Calculated properties

O-covered Ir(111) (0.25 ML, fcc sites, 2×2), surface Ir atom (bonded to 9 Ir, and to C of the adsorbate; 1.2 Å below the adsorbate-free surface's top heavy atom) beside reacted ZnMe2 (split into CH3Zn (on Ir) and CH3 (on Ir)), adsorbed at a surface density of 0.98 × 10¹⁴ per cm² by r2SCAN+rVV10 (remark: other products may be lower) → length of the shortest iridium–iridium bond 2.72 Å, length of the longest iridium–iridium bond 2.76 Å, distance from surface Ir to the bonded C atom of the adsorbate 2.11 Å